First-principles data

At the HISS level, Ir4Mn (110) [I4/m] (slab thickness = 4.2 Å) (remark: not the ground state) shows a D(E) averaged from about 0.2 eV below to about 0.2 eV above EF of 0.453 states/eV per atom, a spin polarization P close to the Fermi level of 23.35 % and a largest on-site spin moment of 4.162 Bohr magnetons.
According to DFT-r2SCAN, InSc2S (11-20) [R3m] (slab thickness = 5.3 Å) has a D(E) averaged from about 0.2 eV below to about 0.2 eV above EF of 0.750 states/eV per atom.
At the BLYP level, In2Zn [Fm-3m] (remark: doubtful) shows a D(E) averaged from about 0.4 eV below to about 0.4 eV above EF of 0.331 states/eV per atom.
At the DFT-PBEsol level, Cr6Ta7 [R-3m] shows a wavenumber of the lowest-lying optical phonon at the Brillouin zone centre (negative if imaginary) of 68.41 cm⁻¹.
According to WC, L21 AlRu2Nb has a D(E) averaged from about 0.4 eV below to about 0.4 eV above EF of 0.128 states/eV per atom.
At the DFT-r2SCAN level, neutral Ti on the Cr site in Cr4TaTi [F-43m] (24-atom host supercell) shows an avg. 1NN radial relaxation around the defect (+ outward, − inward) of 0.050 Å and a largest host-atom relaxation distance of 0.054 Å.
At the DFT-PBEsol level, a neutral Se monovacancy (site 2 of 2) in a sheet of Hf2S3Se (36-atom host supercell) shows a computed widest gap in the density of states around EF of 1.162 eV and a computed gap between the highest occupied and lowest unoccupied levels of 0.000 eV.
According to N12, Cu5Ag2Ni [R3m] has a D(E) averaged from about 0.4 eV below to about 0.4 eV above EF of 0.467 states/eV per atom, a spin polarization P close to the Fermi level of -9.14 % and a largest on-site spin moment of 0.166 Bohr magnetons.
According to DFT-PBEsol, Si replacing C in rocksalt tantalum monocarbide [Fm-3m] (1 in every 27 substituted) has a substitutional energy of 3.66 eV.
According to DFT-PBEsol, Si replacing Te in cadmium telluride (CdTe) (dopant: Si, 12.5%) (remark: doubtful) has a net μ_spin per cell of 0.295 Bohr magnetons and a largest on-site spin moment of 0.044 Bohr magnetons.
According to DFT-r2SCAN, Al3TiHf2 (10-10) [P63/mmc] (slab thickness = 13.9 Å) has a surface energy of 1.81 J m⁻².
According to MACE-MPA-0 (machine-learned potential), a neutral H monovacancy in BaLiOH [P4/nmm] (relative to the pure elements, supercell of 32 atoms) has a formation enthalpy of 1.16 eV.
At the DFT-PBEsol level, Cd2MgSTe2 (010) [Imm2] (slab thickness = 6.6 Å) shows a valence band maximum below the vacuum level of 5.64 eV.
At the MACE-MPA-0 (machine-learned potential) level, Ta substituting for Mo (site 2 of 2) in Mo2AlC [R3m] (1 in 14) shows a substitutional energy of -0.92 eV.
According to DFT-r2SCAN, Rh2RuYC [P4/mmm] (remark: doubtful: the average over energy may be far from the value at the Fermi level itself, and can even change the other way) has a D(E) averaged from about 0.4 eV below to about 0.4 eV above EF of 0.528 states/eV per atom.
At the MACE-MPA-0 (machine-learned potential) level, a neutral Zr monovacancy (next to 2 C) in Zr6CO [R32] (relative to the pure elements, supercell of 32 atoms) shows a formation enthalpy of 3.63 eV.
At the DFT-HSE06 level, the (010) surface of Sr3Ga4 [Immm] (9.4 Å film) shows a computed VBM–CBM gap of 0.00 eV.
At the DFT-r2SCAN level, Ce replacing La in La2MgSi2 [P4/mbm] (1 in every 12 substituted) (remark: doubtful: it includes the strain energy of another functional's geometry) shows a substitutional energy of 0.28 eV.
At the DFT-r2SCAN level, a neutral Zr monovacancy (site 1 of 5) in Al3Zr12Sc [P4/mmm] (relative to the pure elements, supercell of 32 atoms) shows a formation enthalpy of 2.38 eV.
According to r2SCAN+rVV10, SnTl2F2BrCl3 [C2] has a mean nearest-neighbor distance dNN(Cl) of 2.436 Å and a mean nearest-neighbor distance dNN(Br) of 2.596 Å.
At the PET-OMat-S (machine-learned potential) level, Cu2RhSe4 [P2/m] shows a shear modulus (VRH average) of 29.58 GPa, an isotropic Young's modulus in the Voigt–Reuss–Hill (VRH) scheme of 77.91 GPa, a Poisson's ratio νH in the Hill approximation of 0.317, a polycrystalline longitudinal sound velocity of 4.078 km/s, a vt (polycrystal) of 2.111 km/s and an elastic-constant Debye temperature TD of 261.3 K.
According to TPSS, AgSrBa3 [Pm-3m] has a D(E) averaged from about 0.4 eV below to about 0.4 eV above EF of 1.314 states/eV per atom.
According to DFT-PBEsol, Sn replacing Ga (14-fold site) in Ga2CuRh4Y [P4/mmm] (1 in every 8 substituted) has a D(E) averaged from about 0.4 eV below to about 0.4 eV above EF of 0.465 states/eV per atom.
At the DFT-PBEsol level, In5Lu3 [Cmmm] shows a volume per atom of 23.5 A^3/atom.